| compound | symmetry | system | method | remark | energy of formation [eV] |
|---|---|---|---|---|---|
| SrZn4Ge3 | P4/mmm | neutral Zn interstitial, 32-atom cell, from the pure elements | AM05 | doubtful: it includes the strain energy of another functional's geometry | 0.68 |
| Ta2W3S5Se5 | Cm | neutral W interstitial, 30-atom cell, from the pure elements | HSE06+D3(BJ) | doubtful: it includes the strain energy of another functional's geometry | 1.35 |
| Mg3CdSe4 | P-43m | neutral Se vacancy, 32-atom cell, from the pure elements | LDA | doubtful: it includes the strain energy of another functional's geometry | 3.87 |
| LuPO4 | I41/a | neutral Li interstitial, 24-atom cell, from the pure elements | SevenNet-0 (machine-learned potential) | - | 0.83 |
| YIrZn intermetallic | Cmcm, no. 63 | neutral point defect Zn(Ir), 36-atom cell, from the pure elements | HSE06 | doubtful: it includes the strain energy of another functional's geometry | 0.94 |
| ordered W0.25Mo0.75SSe0.5Te0.5 | P3m1, no. 156 | neutral point defect v(Se) (site 2 of 2), 36-atom cell, from the pure elements | r²SCAN+D3(BJ) | - | 3.10 |
| V3Te2 (vanadium telluride) | I4/mmm, no. 139 | neutral point defect Va(Te), 25-atom cell, Te-rich | vdW-DF2 | doubtful: it includes the strain energy of another functional's geometry | -0.83 |
| In6GaSb7 (indium gallium antimonide) | P1, no. 1 | neutral point defect v(In) (site 4 of 6), 28-atom cell, from the pure elements | r²SCAN | - | 2.75 |
| La2Ag3Zn4In | P-4m2 | neutral Ag vacancy (4-fold site), 30-atom cell, from the pure elements | GGA-PBEsol | - | 1.19 |
| La2PAs | P4/mmm | neutral P interstitial, 32-atom cell, from the pure elements | GGA-PBEsol | - | 1.08 |
| SrCoSi | P4/nmm | neutral Si vacancy, 24-atom cell, from the pure elements | MACE-MPA-0 (machine-learned potential) | - | 2.61 |
| SnGe4 | C2/m | neutral Ge vacancy (site 4 of 4), 30-atom cell, Sn-rich | PET-MAD-S 1.6 (machine-learned potential) | - | 2.77 |
| TaTi2SnS8 (tantalum titanium tin sulfide) | C2/m, no. 12 | neutral point defect v(S) (site 3 of 4), 24-atom cell, from the pure elements | r²SCAN+D3(BJ) | - | 1.97 |
| BaPd3Ga2 intermetallic | P6/mmm, no. 191 | neutral point defect v(Ga), 36-atom cell, from the pure elements | HSE06 | doubtful: it includes the strain energy of another functional's geometry | 1.75 |
| Na6CdGe2 (sodium cadmium germanide) | C2/m, no. 12 | neutral point defect v(Cd), 36-atom cell, from the pure elements | MS-B86bl | doubtful: it includes the strain energy of another functional's geometry | 1.20 |
| SrSb2Se4 | Fdd2, no. 43 | neutral point defect v(Sr), 28-atom cell, from the pure elements | GGA-PBEsol | doubtful | 4.76 |
| Ga3Al3PAs5 | P1 | neutral P-on-Al antisite (site 2 of 3), 24-atom cell, from the pure elements | PET-OMat-S (machine-learned potential) | - | 2.48 |
| Ti3TaGe2Si6 | C222, no. 21 | neutral point defect Si(Ge), 24-atom cell, from the pure elements | MACE-MPA-0 (machine-learned potential) | - | -0.36 |
| Y3AuZn2 | P4/mmm | neutral Au vacancy, 24-atom cell, from the pure elements | r²SCAN | - | 2.38 |
| ordered Hf1.5Ti0.5CN | C2/m, no. 12 | neutral point defect v(Hf) (site 4 of 4), 48-atom cell, from the pure elements | r²SCAN+SOC | doubtful: it includes the strain energy of another functional's geometry | 1.82 |
| Sc4In3N7 (scandium indium nitride) | Imm2, no. 44 | neutral point defect v(N) (site 1 of 7), 28-atom cell, from the pure elements | PET-OMat-S (machine-learned potential) | - | 1.82 |
| Ti9VSi6 (titanium vanadium silicide) | P312, no. 149 | neutral point defect O(i), 32-atom cell, from the pure elements | GGA-PBEsol | - | -5.74 |
| SnPt2SSe5 | P3m1, no. 156 | neutral point defect v(Se) (site 3 of 5), 36-atom cell, from the pure elements | MACE-MPA-0+D3(BJ) (machine-learned potential) | - | 1.51 |
| LaRh2CoB | P4/mmm | neutral Co-on-La antisite, 30-atom cell, from the pure elements | r²SCAN | doubtful: it includes the strain energy of another functional's geometry | 2.86 |
| Sr2TiRuO6 (strontium titanium ruthenium oxide) | Fm-3m, no. 225 | neutral point defect v(Sr), 40-atom cell, from the pure elements | SevenNet-0 (machine-learned potential) | - | 5.35 |
| Ga5As2Sb3 | Cm | neutral Ga vacancy (site 2 of 5), 30-atom cell, from the pure elements | LDA | doubtful: it includes the strain energy of another functional's geometry | 2.91 |
| Ta4Nb3V intermetallic | P4/mmm, no. 123 | neutral point defect Va(Nb) (14-fold site), 32-atom cell, from the pure elements | MACE-MPA-0 (machine-learned potential) | - | 2.75 |
| SrCuInSe3 (strontium copper indium selenide) | P21/m, no. 11 | neutral point defect v(In), 24-atom cell, from the pure elements | MACE-MPA-0+D3(BJ) (machine-learned potential) | - | 3.02 |
| Ti8N4O | P-4m2, no. 115 | neutral point defect v(Ti) (next to 3 N and 1 O), 26-atom cell, from the pure elements | HSE06 | doubtful: it includes the strain energy of another functional's geometry | 2.68 |
| SnSi5C2Ge4 | P1 | neutral Si vacancy (site 4 of 5), 24-atom cell, from the pure elements | r²SCAN | - | -0.29 |
| TcF2Cl2 | Cmmm, no. 65 | neutral point defect Tc(Cl), 30-atom cell, from the pure elements | HSE06 | doubtful: it includes the strain energy of another functional's geometry | 3.46 |
| Ti3Te (titanium telluride) | Pm-3n, no. 223 | neutral point defect v(Te), 32-atom cell, Ti-rich | r²SCAN+SOC | - | 3.13 |